DFT results

| crystal | symmetry | case | method | remark | result |
|---|---|---|---|---|---|
| TaW4N5 | P-6m2 | neutral Ta-on-W antisite (site 2 of 2), 40-atom cell | r2SCAN | - | mean outward shift of the defect site's first shell of neighbours -0.002 Å; largest shift of a host atom 0.038 Å |
| O6 Ta3 W1 | R3, rhombohedral | Nb incorporated on the Ta sublattice (NbTa) (site 3 of 3), 1 of 12 replaced | vdW-DF-cx | doubtful: the cells may differ in a second way, such as a distortion that only some of them made, so their differences needn't come from the stated change | density of states within about 0.4 eV of the Fermi level 0.331 states/eV per atom |
| Al4 B7 Ga1 P12 | P3m1, trigonal | two solute atoms far from each other | HSE06 | - | lattice constant a 6.889 Å; lattice constant c 17.54 Å; shortest distance between the two Ga atoms 5.859 Å |
| As2 Cd1 Hg4 I4 | P21, monoclinic | neutral antisite Hg on the Cd sublattice (HgCd), supercell size: 44 atoms, reference: pure elements | r2SCAN | - | formation energy 1.1 eV |
| Ba2 Ga1 Pd1 Rh1 | P4/nmm, tetragonal | Rb incorporated on the Ba sublattice (RbBa) (10-fold site), 25% Rb-doped | PBEsol | - | density of states within about 0.4 eV of the Fermi level 0.445 states/eV per atom |
| Au1 Nb8 (100) | I4/mmm, tetragonal | 19.3 Å thick | r2SCAN | - | density of states within about 0.2 eV of the Fermi level 1.015 states/eV per atom |
| C7 Ge1 Si8 | F-43m, cubic | neutral antisite Ge on the Si sublattice (GeSi) (3-fold site), calculated in a cell of 64 atoms | r2SCAN | - | calculated gap between filled and empty levels 0.000 eV |
| Ba5ZnIn2 | Pbam | (010) surface, 14.1 Å film | SOGGA | doubtful: it includes the strain energy of another functional's geometry | surface energy 0.4 J/m2 |
| Au2 Ca1 Mg1 (110) | P4/mmm, tetragonal | 4.8 Å thick | PBEsol | - | surface energy 0.8 J/m2 |
| As3 Cs1 Mg2 Zn2 | Pmmm, orthorhombic | neutral missing Mg atom (VMg), calculated in a cell of 32 atoms | mBEEF | - | calculated widest gap near the Fermi level 1.053 eV; calculated gap between filled and empty levels 0.000 eV |
| Mg4Ta3MnN8 | R-3m | neutral Mg vacancy (site 2 of 2), 32-atom cell | PBEsol | - | density of states within about 0.4 eV of the Fermi level 0.294 states/eV per atom; spin polarisation near the Fermi level -38.20 %; net spin moment of the cell 3.194 μB; largest spin moment on one atom 1.647 μB |
| Al2PAs | Pmn21 | (100) surface, 5.9 Å film | PET-OMAD-S (machine-learned potential) | - | surface energy 0.9 J/m2 |